amorphous mixed oxide of indium, gallium and zinc in the atomic proportions 2:1:1, O atom (neighbours Ga at 1.82 Å (which has 4 O), Zn at 2.02 Å (5 O), In at 2.14 Å (6 O); 2.63 Å from the defect) at an O vacancy holding one H (charge -1; as H on metal; the missing O was bonded to 1 In, 1 Ga and 1 Zn; nearest metals Zn at 1.9 Å, In at 2.2 Å, Ga at 2.4 Å, Ga at 3.0 Å and Ga at 3.4 Å); r²SCAN ΔSCF (remark: not checked against measurements; a learned potential made the glass; metals trap two of the electrons, and in HSE06 such forms are almost never as stable as charge +1; includes a lasting rearrangement of the glass; without the cell's charged background, about 0.2 eV higher per unit of positive charge); ΔBE(O 1s) relative to the O mean in the defect-free film: -0.16 eV